Q: What does r2SCAN molecular dynamics give for one impact of a neutral 4 eV Xe atom on bare Pt(111) surface (incident at 45° from the normal, on a line that passes 1.63 Å from Pt at the top and 1.95 Å from Pt at the top, slab at 0 K, depths below the host's highest atom, negative above it) (remark: one trajectory, not a mean)?
A: The kinetic energy of the projectile (at 159.9 fs) is 2.05 eV, the kinetic energy of the projectile (at 171.9 fs) is 1.89 eV, the kinetic energy of the projectile (at 243.9 fs) is 2.43 eV, the kinetic energy of the projectile (at 315.9 fs) is 2.54 eV, the kinetic energy of the projectile (at 387.9 fs) is 2.47 eV and the kinetic energy of the projectile (at 459.9 fs) is 2.42 eV.

Q: What does r2SCAN molecular dynamics give for one impact of a neutral 25 eV Ar atom on chlorinated monoclinic HfO2(-111), with 2.3 terminal Cl and 6.9 bridging Cl per nm² (incident along the normal, on a line that passes 0.48 Å from Cl 1.1 Å above the top and 1.72 Å from Hf 0.6 Å below the top, slab at 0 K, depths below the host's highest atom, negative above it) (remark: one trajectory, not a mean)?
A: The kinetic energy of the projectile (at 1.2 fs) is 25.03 eV, the kinetic energy of the projectile (at 7.1 fs) is 24.96 eV, the kinetic energy of the projectile (at 13 fs) is 23.94 eV, the kinetic energy of the projectile (at 19.3 fs) is 17.74 eV, the kinetic energy of the projectile (at 23.9 fs) is 9.22 eV and the kinetic energy of the projectile (at 29.7 fs) is 3.05 eV.

Q: What does r2SCAN molecular dynamics give for one impact of a neutral 15 eV Ar atom on Si(100)-(2×1) with F-saturated dimers (1 F on each dimer Si) (incident along the normal, on a line that passes 1.31 Å from Si 2.5 Å below the top and 0.63 Å from Si 3.9 Å below the top, slab at 0 K, depths below the host's highest atom, negative above it) (remark: one trajectory, not a mean)?
A: The kinetic energy of the projectile (at 48.8 fs) is 12.06 eV, the kinetic energy of the projectile (at 57.7 fs) is 9.11 eV, the kinetic energy of the projectile (at 68.5 fs) is 5.29 eV, the kinetic energy of the projectile (at 82.6 fs) is 3.36 eV, the kinetic energy of the projectile (at 157.6 fs) is 2.63 eV and the kinetic energy of the projectile (at 211.6 fs) is 3.08 eV.

Q: What does r2SCAN molecular dynamics give for one impact of a neutral 15 eV He atom on bare W(100) surface (incident along the normal, on a line that passes 1.19 Å from W at the top and 1.11 Å from W 1.5 Å below the top, slab at 0 K, depths below the host's highest atom, negative above it) (remark: one trajectory, not a mean)?
A: The kinetic energy of the projectile (at 16.6 fs) is 6.41 eV, the kinetic energy of the projectile (at 20.6 fs) is 8.78 eV, the kinetic energy of the projectile (at 23.9 fs) is 4.17 eV, the kinetic energy of the projectile (at 24.5 fs) is 5.13 eV, the kinetic energy of the projectile (at 33 fs) is 12.71 eV and the kinetic energy of the projectile (at 40.7 fs) is 13.46 eV.

Q: What does r2SCAN molecular dynamics give for one impact of a neutral 42 eV Ar atom on (0001) plane of graphite (incident along the normal, on a line that passes 0.08 Å from C at the top and 1.36 Å from C at the top, slab at 0 K, depths below the host's highest atom, negative above it) (remark: one trajectory, not a mean)?
A: The kinetic energy of the projectile (at 50 fs) is 0.08 eV, the kinetic energy of the projectile (at 83 fs) is 3.88 eV, the kinetic energy of the projectile (at 96.4 fs) is 6.18 eV, the kinetic energy of the projectile (at 107.9 fs) is 6.55 eV, the kinetic energy of the projectile (at 118.8 fs) is 6.60 eV and the kinetic energy of the projectile (at 130.6 fs) is 6.59 eV.